orthorhombic K2CdPb (space group Cmcm) was studied in DFT (r2SCAN) (remark: doubtful: the gap is so narrow that the bands may be crossed or inverted), where its theoretical band gap equals 0.11 eV.
tetragonal Fe4CoNi15 (space group P4/mmm) (uniaxial strain ∥ [110]: -1%) was studied in HISS, where its theoretical band gap equals 0.00 eV.
rhombohedral Bi6O8S (space group R-3) (at 10 GPa) was studied in DFT (PBEsol), where its theoretical band gap equals 1.60 eV.
rhombohedral HgZnO2 (space group R-3m) (under biaxial strain of -1.6% in the (10-10) plane) was studied in DD-r2SCANH (remark: doubtful: a label or description may not fit the structure that was computed), where its theoretical band gap equals 2.81 eV.
Ti2Mo2C3 (space group R3m) (on the lattice of Ti2Cr2C3) was studied in DFT (r2SCAN), where its theoretical band gap equals 0.00 eV.
orthorhombic TiCuAl (space group Imma) was studied in hybrid DFT (HSE06), where its theoretical band gap equals 0.00 eV.
alpha-cristobalite SiO2 (space group P41212) (strained +3% in shear between [001] and [110]) was studied in DD-RSH-CAM, where its theoretical band gap equals 10.80 eV. Experiment gives unstrained SiO2 (amorphous, fused silica) a band gap of 8.9 eV.
Within LDA+U, rock-salt ZnO (space group Fm-3m) (uniaxial strain ∥ [001]: -1.5%) is found to have a theoretical band gap of 2.17 eV. In experiments on unstrained ZnO (P63mc), the band gap is 3.35 eV (300 K).